rev-vdW-DF2 gives interstitial O in the Pt(111) subsurface (adsorbate density 10.6 O nm⁻² (5/cell), lowest-energy position of the weakest-bound atom for depths from 2.15 to 4.3 Å, remaining adsorbates on the surface) (remark: the layer reconstructs the surface, and other reconstructions may be lower; a whole plane shifted sideways, so it may depend on the slab's size; metastable, as a structure with a displaced host atom lies lower) a Δr_max of the host atoms (due to all O in the cell) of 1.39 angstrom and a total host strain energy E_strain from all O atoms in the cell of 4.55 eV.

rev-vdW-DF2 gives the transition state for diffusion of H into the Si/Ti-terminated C54-TiSi2(131) surface (axes a < b < c, 1.4 H atoms/nm², between its most stable site up to 2.15 Å deep and that 2.15 to 4.3 Å deep) a maximum displacement of the host atoms of 0.86 angstrom and a deformation energy E_def of the host lattice of 0.53 eV.

rev-vdW-DF2 predicts that the transition state for diffusion of F into the Mo/Si-terminated tetragonal MoSi2(110) surface (the most weakly bound atom of an adsorbed layer of 5.6 F atoms/nm² (3 per cell), with the others left on the surface, between its most stable site on the surface and that 2.15 to 4.3 Å deep) (remark: the saddle leads to a state with a displaced host atom) has a Δr_max of the host atoms (due to all F in the cell) of 1.76 angstrom and a total host strain energy E_strain from all F atoms in the cell of 3.64 eV.

rev-vdW-DF2 gives interstitial B in the Rh(100) subsurface (B: 1.7 at./nm², strongest-binding site 2.15–4.3 Å deep) a maximum displacement of the host atoms of 0.21 angstrom and a deformation energy E_def of the host lattice of 0.81 eV.